[HSE06@PBE] α-PbF2 (Pnma), (010) surface, 5.8 Å film: calculated band gap = 5.7 eV [observed: bulk PbF2 (CaF2 type, Fm-3m): band gap 5.0 eV (approximate)]
[LDA] PdTiMoS6 (Cm, #8), 2D form, layer count 3: calculated band gap = 0.0 eV
[RPBE] TaNb5N6 (P-62m, #189), (10-10) facet, 13.3 Å thick film: calculated band gap = 0.0 eV
[PBEsol] InGa2N3 (Cm, #8): calculated band gap = 0.7 eV
[HSE06] NbVO5 (Cm): calculated band gap = 3.2 eV
[PBE0@PBE] Al5BN6 (P-62m, #189): calculated band gap = 4.0 eV
[HSE06@PBE] ZnSe (zinc selenide): calculated band gap = 2.1 eV [observed: band gap 2.69 eV (bulk, UV-Vis absorption)]
[r2SCAN] ordered Ga0.2Al0.8As (I-4, #82), (100) facet, 9.0 Å thick film: calculated band gap = 0.7 eV